Simulation summary

a zero-bias junction of FE Hf0.5Zr0.5O2(001) (Pca2_1) with N-terminated TiN(111) on both sides (8 cation planes thick, ordered alloy, rock-salt TiN strained to fit the film, abrupt single-domain model, polarization counted from cubic fluorite, with 1/2 O removed for each outermost cation at its top interface, polarized toward the top interface, at the interface that the polarization points toward) was studied in r2SCAN+rVV10 (remark: not checked against measurements; an electrode reconstructed; the film reconstructed here), where its N_contacts/A for Hf(film)–Ti(electrode) equals 11.4 per nm², its length of the shortest contact between hafnium in the film and titanium in the electrode equals 2.89 Å, its mean contact distance between the film's hafnium and the electrode's titanium atoms equals 3.34 Å, its N_contacts/A for Zr(film)–Ti(electrode) equals 11.4 per nm², its length of the shortest contact between zirconium in the film and titanium in the electrode equals 3.00 Å and its mean contact distance between the film's zirconium and the electrode's titanium atoms equals 3.33 Å.

An O atom (bonded to 1 In and 2 Ga; 2.78 Å from the defect) at interstitial H (charge -1; as H on metal; nearest metals Ga at 1.5 Å, In at 2.3 Å, Ga at 3.4 Å, Ga at 3.7 Å and Zn at 3.8 Å) in amorphous 3:2:1 indium-gallium-zinc oxide was studied in HSE06 on r2SCAN geometries (remark: such values missed their lab check; a learned potential made the glass; usually not the lowest form at this charge; includes a lasting rearrangement of the glass), where its C_Q (e²qQ/h) of ¹⁷O equals 4.39 MHz.

Within r2SCAN+rVV10, wurtzite-structure ZnS with 33.3% of its cation sites occupied by Cd (stress-free, single Zn32Cd16S48 special quasirandom structure, collective polarization reversal through the hexagonal-BN-like intermediate) (remark: this method missed its lab check; real films switch at far lower fields) is found to have an Ec,int from the path's maximum slope, forward direction of 32.7 MV/cm and an intrinsic coercive field for backward switching, from the steepest slope of the energy path of 32.9 MV/cm.

Within PBEsol on HSE06 geometries, Ir on Ga's site in β-Ga2O3 (space group C2/m) (charge +2, spin 1, on the Ga site with 6 O at a mean 2.00 Å, about Cs symmetry, nucleus: O with 2 Ga at 1.90 to 2.03 Å and 1 Ir at 1.94 Å, 1.94 Å from the atom with the most spin, mean of 2 alike) is found to have a Fermi contact hyperfine coupling a_iso of ¹⁷O of -5.89 MHz, an electron–nuclear dipolar coupling constant T for ¹⁷O (A∥ = A_iso + 2T) of -13.6 MHz, a ¹⁷O NQCC of -4.39 MHz and a local spin population from Voronoi analysis of 0.172 electrons.

An ordered monolayer of the phosphonic acid C10H6F17O3P (R-PO(OH)2 → RPO3* + H2, R = 1H,1H,2H,2H-perfluorodecyl) on clean aluminum (111) surface (3.63 × 10¹⁴ molecules/cm², 1 per cell) was studied in r2SCAN+rVV10 on rev-vdW-DF2 geometries (remark: not checked against measurements), where its work function of the surface without the monolayer equals 4.17 eV.

A nitrogen substitutional on oxygen (N_O) in tetragonal GeO2 (spin state with total moment 1 μB for defect charge +2 and 0 μB for defect charge +1, metastable form of the defect at charge +2) was studied in r2SCAN (remark: one charge is never the lowest (negative U); one charge would lose its carrier to a band), where its generalised configuration coordinate offset ΔQ between the +2 and +1 charge states equals 2.84 amu^½ Å and its maximum ionic displacement between the +2 and +1 charge states equals 0.36 Å.

Within r2SCAN ΔSCF on r2SCAN+rVV10 geometries, an O atom (in C3H5O2; bonded to C, and to Zr of the surface; one of 2 alike) of reacted EtCOOH (split into C3H5O2 (on Zr) and H (on O)) on clean monoclinic ZrO2(-111) surface (surface coverage 0.75 nm⁻²) (remark: its lab check passed, but had no case like this; other products may be lower) is found to have an O 1s binding energy (referenced to the vacuum level of the adsorbate-free surface, calibrated to one measured line) of 536.92 eV, an O 1s BE shift from the substrate signal of 1.77 eV, an initial-state term of ΔEB(O 1s) relative to the substrate line of 0.58 eV and a ΔBE_final(O 1s) vs. substrate peak of 1.19 eV.

amorphous TiSi2O6 with one added Co atom (averaged over cells with only the lowest-energy site of each counted) was studied in PBEsol on r2SCAN geometries (remark: not checked against measurements; a learned potential made the glass; charge or spin leaves the guest in some cells), where its (+1/+2) double donor level above the valence band equals 1.95 eV.

Within r2SCAN on HSE06 geometries, F on O's site next to a vacancy of Si in ZrSiO4 (space group I41/amd) (charge 0, spin 1/2, about Cs symmetry, nucleus: Zr with 8 O at 2.14 to 2.20 Å, 2.16 Å from the atom with the most spin) (remark: the isotropic part is numerically unsure by about 3 MHz; the isotropic part lacks core polarization; in a test radical the isotropic part was over 25% off the all-electron value) is found to have an a_iso(⁹¹Zr) of 4.53 MHz.

Within r2SCAN+rVV10, Re_3 adsorbed on the (2×1) O/W(110) surface with 0.50 ML O in triply coordinated sites (minimum-energy geometry found, adsorbate–surface reaction allowed) (remark: it reacts with the surface, and a lower structure may well be missing) is found to have a shortest intracluster Re–Re distance of 2.58 Å, a shortest distance to a surface O atom of 1.82 Å, a total Bader charge of the cluster of 1.88 e, a μ_spin(cluster), Hirshfeld of 0.0 Bohr magnetons and an energy to detach the cluster from the support with its shape held frozen (positive if bound) of 14.65 eV.

Within HSE06 on r2SCAN geometries, interstitial Mn in a-SiN:H with 20 at.% H (Fermi level at the middle of the band gap) (remark: not checked against measurements; the glass is a bond-switching model; no lower charge was tried; the guest binds to a flaw of the glass in some cells) is found to have a charge state with the lowest formation energy of 0.00 e.

monoclinic (P21/c) Hf0.5Zr0.5O2 with Sr on 6.25% of the cation sites and compensating vacancies on 3.12% of the O sites (clamped to the polar phase's (001) plane at -2% biaxial strain, in its own lowest orientation, one quasi-random Hf15Zr15Sr2O62 cell) was studied in HSE06 on r2SCAN+rVV10 geometries (remark: not checked against measurements), where its highest occupied level relative to that of the polar Pca2_1 film, aligned at the anions equals -0.06 eV and its CBO with respect to the polar Pca21 film, aligned at the anions equals 0.12 eV.

gaseous SeH(tBu) (name: (tert-butyl)hydridoselenium) was studied in binary-encounter-Bethe (BEB) theory on G0W0 levels//ωB97X-D3(BJ) (remark: not checked against measurements), where its electron energy at the ionization cross section maximum equals 67 eV.

ScN (space group Fm-3m) (under uniaxial tension along [111], all other stress components relaxed) was studied in r2SCAN (remark: past the first instability in r2SCAN), where its true stress σ at a tensile strain of 40% equals 92.7 GPa, its true stress σ at a tensile strain of 42.5% equals 91.2 GPa and its true stress σ at a tensile strain of 45% equals 90.0 GPa.

An In atom (bonded to 6 O; 3.98 Å from the defect) at interstitial H (charge -1; as a hydroxyl; nearest metals In at 2.5 Å, In at 2.5 Å, Ga at 2.5 Å, Ga at 2.6 Å and In at 2.6 Å) in a-In-Ga-O (cation ratio In:Ga = 1:2) was studied in LAK on r2SCAN geometries (remark: such values missed their lab check, which had only other elements; a learned potential made the glass; metals trap two of the electrons, and in HSE06 such forms are almost never as stable as charge +1), where its QCC C_Q for In-115 equals 275 MHz.

a Ge vacancy near the interface of pseudomorphic Ge on Si(001) (8.0 Å into the Ge from interface 1, at a site bonded to 4 Ge) was studied in HSE06 (remark: one site in one model; this method missed its lab check), where its vertical charge transition level above the Ge VBM (charge -2 → -1) equals 0.15 eV, its reorganization energy in the final charge state, q = -2 → -1 equals 0.12 eV and its mass-weighted structural difference between the equilibrium geometries in charge states -1 and -2 equals 3.3 amu^½ Å.

Within RPBE//rev-vdW-DF2, the reaction Co(CH2CHCH2)(CO)3(g) + 2 SiCl4(g) + 3 H2(g) → CoSi2(s) + 3/2 C2H2(g) + 3 CO(g) + 8 HCl(g) (remark: this method missed its lab check, putting depositions too far uphill) is found to have a ΔE_elec of reaction of 9.58 eV, a reaction free energy ΔG(T = 200 °C, pi = 1 bar for each gas) of 4.48 eV, a reaction free energy ΔG(T = 300 °C, pi = 1 bar for each gas) of 3.51 eV and a reaction free energy ΔG(T = 400 °C, pi = 1 bar for each gas) of 2.55 eV.

Within r2SCAN+rVV10, polar o-Hf0.5Zr0.5O2 co-doped on the cation sublattice with Al (3.12%) and P (3.12%) (no applied stress, one SQS realization with cell contents Hf15Zr15AlPO64) (remark: not checked against measurements; uncertain, as one strain is very soft) is found to have an arithmetic mean of the Voigt and Reuss bulk moduli of 198 GPa and a Hill-averaged shear modulus of 93 GPa.

Ni on Ti's site in anatase TiO2 (space group I41/amd) (charge -2, spin 1, about D2d symmetry, nucleus: Ti with 6 O at 1.83 to 2.00 Å, 3.74 Å from the atom with the most spin, mean of 4 alike) was studied in r2SCAN on HSE06 geometries (remark: not checked against measurements), where its nuclear quadrupole coupling constant CQ of ⁴⁷Ti equals -21.8 MHz.

Within r2SCAN+rVV10, the band of the bend of OH bonded to two Al (mixed with the symmetric Mo-O stretch of O bonded to two Al and Mo; the 3rd highest in wavenumber of 3 such; 2 modes per cell) at the reacting site after the step O-H* + (O)2MoF4* → (O)3MoF3* + HF (earlier: MoF6 binds at O-H and loses F as HF, then the grafted group loses F as HF to another O-H) on hydroxylated α-Al2O3(0001) surface with 15.3 bridging OH groups per nm² (A_cell = 1.4 nm²) (remark: the product may have lower forms) is found to have a relative contribution of the named vibration to the band of 62 %.

Within BEEF-vdW on rev-vdW-DF2 geometries, an ordered monolayer of the phosphonic acid C11H23O3P (R-PO(OH)2 → RPO3H* + ½ H2, R = undec-10-enyl) on clean platinum (111) surface (3.75 × 10¹⁴ molecules/cm², 1 per cell) (remark: this kind of calculation missed its lab check; such changes were mostly too negative) is found to have a work function shift relative to the uncoated surface of -1.43 eV.

Within rev-vdW-DF2, CO(a) → C(a) + O(a) over the Al/Ru-terminated RuAl(110) facet is found to have a r(C···O) of the scissile bond in the transition structure of 1.71 Å, a transition-state imaginary-mode wavenumber with immobile slab atoms, sign dropped of 486 cm⁻¹, a total net Bader charge of the adsorbed species in the TS geometry of -1.56 e and a ZPE correction to Ea,fwd of -0.08 eV.

Within LDA, Hf0.25Zr0.75O2 in the tetragonal P42/nmc structure with Gd replacing 12.5% of the cations, charge-balanced by vacancies on 3.12% of the O sites (no applied stress, one SQS realization with cell contents Zr21Hf7Gd4O62) (remark: not checked against measurements; 4f levels left out) is found to have a calculated electronic band gap (counting any defect levels) of 3.9 eV.

The recoil ejection of H from the surface of surface obtained by adding 3.1 HCl units per nm² to clean Ge(100) with p(2×2) dimer buckling (single recoil event of 3.32 eV, H knocked outward at 0° to the surface normal, starting 0.52 Å below the highest atom, 1 H-Ge bond to the substrate, 1.28 nm² supercell at 0 K) was studied in r2SCAN molecular dynamics, where its upward displacement of the H atom at 2.27 fs equals 0.53 Å, its upward displacement of the H atom at 5.33 fs equals 1.05 Å, its upward displacement of the H atom at 9.97 fs equals 1.56 Å and its upward displacement of the H atom at 16.59 fs equals 2.04 Å.

Within HSE06 + a hydrogenic model with r2SCAN's band mass, a copper interstitial (Cu_i) in MgZn7Se8 (space group F-43m) (ordered alloy) (remark: a lower state may be missing; less sure for a partly filled d or f shell; the host's gap may be too narrow; this method missed its lab check) is found to have a (0/+1) donor level above the valence band of 2.47 eV and a donor ionization energy (0/+1) of 0.02 eV.

A W atom (in F5W; bonded to 5 F, and to N of the surface) of the adsorbed product of the step N-H* + WF6 → N-WF5* + HF on TiN(111), with a full layer of NH in the places of the next N (coverage 1.08 per nm²) was studied in RPBE ΔSCF on r2SCAN+rVV10 geometries (remark: not checked against measurements; an idealized termination; the product may have lower forms; less sure for a transition metal in a compound), where its XPS chemical shift of W 4f7/2 vs. W bonded to 6 F in WF6(g) (adsorbate-free surface work function added) equals -8.50 eV.

Within binary-encounter-Bethe (BEB) theory on G0W0 levels//ωB97X-D3(BJ), gaseous LaH2(OH) (name: dihydrido(hydroxo)lanthanum) (remark: not checked against measurements) is found to have a maximum total electron-impact ionization cross section of 9.76 Å² and an electron energy at the ionization cross section maximum of 63 eV.

Within DD-PBE0 on r2SCAN geometries, amorphous La2O3 with one added Ga atom (net charge +3, mean of the cells) (remark: not checked against measurements; a learned potential made the glass) is found to have an activation barrier for moving 10 Å from the ground-state site of 3.36 eV.

Within LAK on r2SCAN geometries, an O atom (bonded to 4 In at 2.12 to 2.35 Å) in a-In2O3 (melt-quench model no. 6, without defects) (remark: such values missed their lab check; a learned potential made the glass; the sign means little, as η is near 1) is found to have a C_Q (e²qQ/h) of ¹⁷O of -1.38 MHz.

A Ga atom (with a share of the trapped electrons; neighbours O at 1.84, 1.90 and 1.91 Å; nearest metal Ga at 2.44 Å; 4.29 Å from the defect) at interstitial H (charge -1; as a hydroxyl; nearest metals Ga at 2.2 Å, Zn at 2.5 Å, Ga at 2.5 Å, Ga at 2.7 Å and Ga at 3.1 Å) in a-Ga-Zn-O (cation ratio Ga:Zn = 5:1) was studied in LAK ΔSCF on r2SCAN geometries (remark: not checked against measurements; a learned potential made the glass; metals trap two of the electrons; includes a lasting rearrangement of the glass; without the cell's charged background, about 0.2 eV higher per unit of positive charge), where its Ga 2p core-level binding energy shift relative to the Ga average in the defect-free film equals -1.29 eV.

Within rev-vdW-DF2, an ordered monolayer of C6H6O (R-OH → RO* + ½ H2, R = phenyl) on unfunctionalized NiAl(110) (remark: this kind of calculation missed its lab check) is found to have a surface density that minimises the energy per molecule, of the two values 3.46 and 4.33 of 4.33 molecules/nm².

Within ωB97M-V with measured sublimation enthalpies and rev-vdW-DF2's formation energy of the solid, the reaction ScCp3(g) + 5/4 SiH3Cl(g) → ScSi(s) + 3 CpH(g) + 1/4 SiHCl3(g) + 1/2 HCl(g) (remark: this method missed its lab check) is found to have a ΔrH(298 K) of 1.78 eV.